{"compound": "TiNiGe", "space_group": "P-62m", "method": "PET-OMat-S (machine-learned potential)", "V/N [Å3/atom]": 14.0}
{"compound": "MnReB8", "space_group": "P2/m", "method": "HSEsol", "near-Fermi-level density of states (DOS, window half-width ≈ 0.2 eV) [states/eV per atom]": 0.149, "spin polarization around the Fermi energy [%]": 8.62, "largest atomic spin magnetic moment [μB]": 0.989}
{"compound": "ordered Hf0.5Ti1.5N", "space_group": "P4mm", "method": "optB86b-vdW", "calculated electronic band gap [eV]": 0.00}
{"compound": "ordered Sc2Si0.5Ge0.5Se", "space_group": "P2/m", "method": "MACE-MPA-0 (machine-learned potential)", "arithmetic mean of the Voigt and Reuss shear moduli [GPa]": 47.60, "E_Hill [GPa]": 115.8, "Poisson's ratio (Voigt–Reuss–Hill average)": 0.216, "polycrystalline longitudinal elastic wave velocity vl [km s⁻¹]": 5.466, "polycrystalline transverse sound velocity [km s⁻¹]": 3.288, "elastic-constant Debye temperature TD [K]": 394.5}
{"compound": "ordered Si0.5Ge0.5", "space_group": "P-4m2", "method": "B3LYP", "lowest photon energy hν with α ≥ 10 μm⁻¹ [eV]": 3.242, "optical reflectivity at a wavelength of 589 nm [%]": 32.01, "refractive index at a wavelength of 589 nm": 3.606, "absorption index k at 589 nm": 0.028, "refractive index at a wavelength of 193 nm": 1.788, "absorption index k at 193 nm": 3.360}
{"compound": "NiPtAg4Cu10", "space_group": "Pm", "system": "-1.5% uniaxial strain along [001]", "method": "HSE06", "near-Fermi-level density of states (DOS, window half-width ≈ 0.4 eV) [states/eV per atom]": 0.266}
{"compound": "Ca2ScPd4Ge3", "space_group": "P-4m2", "method": "SCAN", "calculated electronic band gap [eV]": 0.00}
{"compound": "AgCu2SbTe4", "space_group": "I-42m", "method": "PBEsol", "near-Fermi-level density of states (DOS, window half-width ≈ 0.2 eV) [states/eV per atom]": 0.275, "arithmetic mean of the Voigt and Reuss shear moduli [GPa]": 16.90, "E_Hill [GPa]": 45.91, "stiffness matrix element C11 [GPa]": 68.00, "stiffness matrix element C12 [GPa]": 48.13, "stiffness matrix element C13 [GPa]": 46.15}
{"compound": "ordered Hg0.8Zn0.2Se0.2Te0.8", "space_group": "R3m", "system": "uniaxial strain ε = +0.5% along [0001]", "method": "HSE06", "calculated electronic band gap [eV]": 0.00}
{"compound": "SrCaCuO2F2", "space_group": "Cmcm", "method": "PBEsol", "elastic-constant Debye temperature TD [K]": 468.6}
{"compound": "Ni8Mg", "space_group": "I4/mmm", "method": "SCAN+rVV10", "remark": "doubtful: it includes the strain energy of another functional's geometry", "E_form [eV atom⁻¹]": -0.01}
{"compound": "NbPd2CoSi4", "space_group": "Pm", "method": "PET-OMat-S (machine-learned potential)", "wavenumber of the lowest-lying optical phonon at the Brillouin zone centre (negative if imaginary) [1/cm]": 86.71}